formula  space group  system  theory  ΔE for site exchange of a nearby atom pair [eV]
HoCuSb₂  No. 129  pair of Cu_Sb and Sb_Cu antisite defects, charge: 0  r2SCAN  3.06